Calculated properties

At the DFT (PBEsol) level, Cs1 I6 Rb1 Sn1 in F-43m, cubic shows a theoretical density of 4.784 g/cm³, a nearest-neighbor distance averaged over all atoms of 3.136 angstrom, a length of lattice vector a of 11.51 angstrom, an average nearest-neighbor distance around Cs (CN = 12) of 4.070 angstrom and an average nearest-neighbor distance around Rb (CN = 12) of 4.070 angstrom. According to DFT (PBE), an antimony-for-tellurium substitution (Sb_Te) in Cd3 Se2 Te1 in P3m1, trigonal (1 out of 4) (remark: doubtful: the moment doesn't fit the electron count, so bands are partly filled on this k-mesh) has a total spin moment per cell of 0.669 Bohr magnetons and a largest single-site spin moment (m_max) of 0.142 Bohr magnetons. According to optB88-vdW, Mo1 Te8 W2 Zr1 in Pm, monoclinic (remark: doubtful: it includes the strain energy of another functional's geometry) has an enthalpy of formation of -0.19 eV/atom. At the DFT (PBEsol) level, the (110) surface plane of thortveitite-type In2Si2O7 (5.2 Å thin film) shows an ionisation energy of 7.14 eV. According to PW91, the (010) surface plane of Ge2 Se1 Sn1 Te2 in Cm, monoclinic (4.2 Å thin film) has an E_vac − E_CBM of 3.87 eV. At the HSE06@PBE level, ordered Sn0.75Ge0.25O2 in Pmmm, orthorhombic shows a theoretical largest Eg near the Fermi energy of 2.612 eV and a theoretical gap between the highest occupied and lowest unoccupied levels of 2.612 eV. According to MACE-MPA-0 (machine-learned potential), Ta1 W1 in C2/m, monoclinic has an enthalpy of formation of -0.07 eV/atom. At the DFT (r2SCAN) level, the (110) surface plane of Co1 Ni1 Si2 in Pmm2, orthorhombic (6.5 Å thin film) shows a net magnetic moment μ of 0.14 Bohr magnetons per atom. At the DFT (PBE) level, a lead-for-scandium substitution (Pb_Sc) (site 1 of 2) in ordered Sc0.6In0.4N in C2/m, monoclinic (1 out of 9) (remark: doubtful) shows a total spin moment per cell of 0.926 Bohr magnetons. According to r2SCAN+rVV10, an isolated sheet of Hf1 I2 N2 Zr1 in R3m, rhombohedral (layer count 1) (remark: doubtful) has an ionisation energy of 5.28 eV. According to DFT (PBEsol), the (11-20) surface plane of Ni1 O6 P2 in P-31m, trigonal (9.0 Å thin film) (remark: not the ground state) has a specific surface energy of 1.32 J/m². At the PBE+D3(BJ) level, a nitrogen-for-selenium substitution (N_Se) (site 1 of 3) in nevskite (BiSe) in P-3m1, trigonal (1 out of 18) (remark: doubtful: the moment doesn't fit the electron count, so bands are partly filled on this k-mesh) shows a total spin moment per cell of 0.531 Bohr magnetons and a largest single-site spin moment (m_max) of 0.037 Bohr magnetons. At the DFT (PBE) level, the (11-20) surface plane of Cd1 Pb1 Te2 in R-3m, rhombohedral (6.7 Å thin film) shows a nearest-neighbor distance averaged over all atoms of 2.942 angstrom, a slab thickness between the outermost nuclei of 4.576 angstrom and a minimum atomic pair distance r_min of 2.817 angstrom. According to B3LYP, ordered WSe1.5Te0.5 in P-3m1, trigonal has a theoretical largest Eg near the Fermi energy of 1.679 eV and a theoretical gap between the highest occupied and lowest unoccupied levels of 1.679 eV. According to PET-OMat-S (machine-learned potential), C1 N4 Nb5 in I4/m, tetragonal (remark: without LO-TO splitting) has a top zone-centre optical mode of 693 cm-1. At the DFT (PBE) level, a tantalum-for-niobium substitution (Ta_Nb) in Al2 Nb1 Ru4 Ti1 in R-3m, rhombohedral (1 out of 4) shows an electronic DOS in a window of about ±0.4 eV centered on the Fermi energy of 0.472 states/eV per atom. At the MS2 level, Ca2AsBr in P3m1 shows a theoretical band gap of 2.19 eV. At the DFT-LDA level, N substituting for C in ScAlCO in R-3m (1 in 8) (remark: doubtful: it includes the strain energy of another functional's geometry) shows an energy of substitution of -2.85 eV. At the hybrid DFT (HSE06) level, the (100) surface plane of O4 Si1 Ti1 in Cmmm, orthorhombic (12.6 Å thin film) shows a theoretical band gap of 2.87 eV. According to RPBE, the (11-20) surface plane of Al1 As1 In2 P2 in P3m1, trigonal (8.2 Å thin film) has an E_vac − E_CBM of 3.75 eV. At the DFT (PBE) level, a neutral vacancy on the germanium sublattice (V_Ge) (next to 4 Sn) in ordered Sn0.5Ge0.25Si0.25 in P3m1, trigonal (32-atom supercell) shows an electronic DOS in a window of about ±0.4 eV centered on the Fermi energy of 0.262 states/eV per atom. At the DFT-LDA level, Cl substituting for C (site 5 of 5) in Al4HfZrC5 in Cm (1 in 15) shows an electronic DOS in a window of about ±0.4 eV centered on the Fermi energy of 0.113 states/eV per atom. According to DFT-LDA, the (010) surface plane of O4 Si1 Zn2 in Pbam, orthorhombic (14.0 Å thin film) (remark: doubtful: it includes the strain energy of another functional's geometry) has a specific surface energy of 1.54 J/m². According to GLLB-SC, an isolated sheet of Bi1 Sb1 Se1 Te2 in R3m, rhombohedral (3L) has a theoretical band gap of 0.53 eV.